crystal  symmetry  system  theory  result
W2N3  P63/mmc  -  HISS+SOC  theoretical VBM–CBM gap 0.0 eV
Mg2RuCu  P4/mmm  -  DFT (r2SCAN)  average DOS within approximately ±0.2 eV of the Fermi level 0.426 states/eV per atom; mean carrier speed at the Fermi energy 4.845 10⁵ m/s
LaAuCuGa2  P4/nmm  +0.5% biaxial strain in the (001) plane  SevenNet-l3i5 (machine-learned potential)  average volume per atom 20 Å³ per atom
Ba2Mg6Si2Ge  Amm2  -  DFT (r2SCAN)  average DOS within approximately ±0.4 eV of the Fermi level 0.359 states/eV per atom
Ge4SeTe3  Pm  -  DFT (LDA)  theoretical VBM–CBM gap 0.2 eV
SiGe2  C2221  -  DFT-PBEsol  bulk modulus K 66 GPa
MgAg2GeSe4  Fmm2  -  DFT (r2SCAN)  lattice parameter along the a axis 8.230 Å; b lattice parameter 8.230 Å; lattice constant c 12.21 Å; calculated density 5.049 g cm⁻³; mean nearest-neighbour distance 2.475 Å
LaY2Co4Sn2  C2/m  -  SevenNet-l3i5 (machine-learned potential)  E_f -0.4 eV per atom
Cs2VI5Br  I4mm  -  DFT (r2SCAN)  maximum atom-resolved spin moment 1.230 μB
LiYbCd  P-6m2  -  DFT-PBEsol  E_f -0.2 eV per atom
TaRu3  Pmm2  -  MS-PBEl  average DOS within approximately ±0.2 eV of the Fermi level 0.929 states/eV per atom; mean carrier speed at the Fermi energy 3.815 10⁵ m/s
Pd2Pt7AuAg  Cm  biaxially strained by +1% in the (010) plane  DFT (r2SCAN)  average volume per atom 16 Å³ per atom